DFT results

| formula | space group | system | method | remark | total magnetic moment per cell [Bohr magnetons] | max. atomic spin moment ms [Bohr magnetons] |
|---|---|---|---|---|---|---|
| Sn3GeSi2N8 | Pm | neutral Si vacancy (site 2 of 2), 28-atom cell | rev-vdW-DF2 | doubtful: the moment doesn't fit the electron count, so bands are partly filled on this k-mesh | 2.482 | 0.625 |
| CrVO3 | R32 | Pt substituting for Cr, 1 in 8 | PW91 | - | 2.026 | 2.534 |